DFT results

Cd4Al3GaAs4S4 (space group R3m) by B1WC (remark: doubtful: it includes the strain energy of another functional's geometry) -> energy of mixing from CdGaAsS and CdAlAsS in the R3m structure 0.659 meV/atom
monoclinic ordered CdAl0.5Ga0.5AsS (space group Pm, No. 6) by B1WC (remark: doubtful: it includes the strain energy of another functional's geometry) -> energy of mixing from CdGaAsS and CdAlAsS in the R3m structure 0.875 meV/atom